First-principles data

We ran SCAN+rVV10 on the (010) Y₆CSe₃S₂ surface (space group #12) (11.6 Å film) and found that its average DOS within approximately ±0.2 eV of the Fermi level is 0.585 states/eV per atom.
When a two-dimensional (2D) nanosheet of NbWSnS₆ (space group #8) (2 layers) is calculated with r²SCAN+D3(BJ)-ATM, the average DOS within approximately ±0.2 eV of the Fermi level is 0.351 states/eV per atom.
When the (100) AgInBi surface (space group #71) (8.3 Å film) is calculated with DFT (LDA) (remark: doubtful), the average DOS within approximately ±0.2 eV of the Fermi level is 0.507 states/eV per atom.
We ran DFT-r2SCAN on the (0001) Pt₄B surface (space group #166) (10.5 Å film) and found that its average DOS within approximately ±0.2 eV of the Fermi level is 0.669 states/eV per atom.